Calculated properties

In₃Ga₂P₄Sb(010) surface (space group No. 8), 8.2 Å film
functional: MACE-MPA-0 (machine-learned potential)
E_surf: 0.52 J/m²